Q: What does rev-vdW-DF2 give for Pb2AsI (Amm2) (at 3 GPa) (remark: doubtful: the gap is so narrow that the bands may be crossed or inverted)?
A: The computed minimum direct energy gap is 0.364 eV.

Q: What does r²SCAN give for monoclinic Ge3Si3N8 (Pm) ((010) biaxial strain, ε_∥ = +1.6%, ε_⊥ = 0)?
A: The computed minimum direct energy gap is 3.543 eV.